First-principles data

r2SCAN+rVV10 gives the band of the skeletal bend at N bonded to two C and Mo (mixed with the skeletal bend at Mo bonded to three N and O; torsion of CH3 bonded to N; one mode per cell) at the reacting site before the step O-Mo(NMe2)3* → O-MoH(NMe2)2* + MeN=CH2 (earlier: Mo(NMe2)4 binds at O-H and loses NMe2 as HNMe2) on hydroxylated (101) face of α-cristobalite SiO2 with 4.9 OH nm⁻² present as single silanols (1.6 nm² cell) (remark: not checked against measurements; less sure, as it couples to atoms that were held) an infrared band strength per cell for out-of-plane polarisation of 3.2 km/mol.

DFT (r2SCAN) gives an O atom (bonded to 1 In, 1 Ga and 2 Zn; 2.99 Å from the defect) at an O vacancy holding two H (charge 0; as two H on metals; the missing O was bonded to 2 In and 1 Zn; nearest metals Zn at 2.0 Å, In at 2.1 Å, Zn at 2.9 Å, In at 3.1 Å and Zn at 3.4 Å) in amorphous In-Ga-Zn oxide (In:Ga:Zn = 2:1:2) (remark: not checked against measurements; a learned potential made the glass; includes a lasting rearrangement of the glass; with the core hole its sign may differ) an initial-state oxygen 1s core-electron binding energy minus its mean value in the film without defects of 0.23 eV and an initial-state O 1s core-level binding energy shift relative to the same atom in the defect-free structure of -0.26 eV.

ωB97M-V//r2SCAN+rVV10 predicts that Mo(CO)6/Si(100)-(2×1)-F (one F bonded to each dimer atom) (coverage 0.85 per nm², intact) (remark: not checked against measurements) has a binding energy to the surface (negative if bound) of -0.69 eV.

PBEsol ΔSCF on HSE06 geometries gives an O atom (bonded to 2 Si at 1.64 Å with an angle of 138°; 2.5 Å from the defect's centre; 0.1 Å into the Si0.75Ge0.25 from the Si0.75Ge0.25/SiO2 interface at the channel's lower face) at interstitial H (charge 0; spin moment 1 μB; 1.4 Å into the amorphous SiO2 from the Si0.75Ge0.25/SiO2 interface at the channel's lower face) in a stack of HfO2/SiO2 on Si0.75Ge0.25(001) strained to Si (remark: atoms' shifts narrowly missed their lab check; one small model of the interface; the alloy is an ordered stand-in; includes this model's interface dipole) an initial-state part of the O 1s shift relative to the mean line inside the amorphous SiO2 on the channel's upper face without the defect of -0.10 eV and a relaxation (final-state) component of the O 1s BE shift with respect to the mean line in the undefected amorphous SiO2 on the channel's upper face of -1.06 eV.